With SevenNet-0 (machine-learned potential), we obtain for Sr5Ge3O8 in I4mm a cell volume per atom of 15.3 Å³/atom.
With PBEsol, we obtain for CoRh6Pt in P4/mmm a cell volume per atom of 13.4 Å³/atom.
Calculations on 1T-VS₂ (under 6 GPa pressure) with rev-vdW-DF2 yield a cell volume per atom of 15.2 Å³/atom.
Calculations on KNdO₂ in R3̄m, no. 166 with r2SCAN yield a cell volume per atom of 17.5 Å³/atom.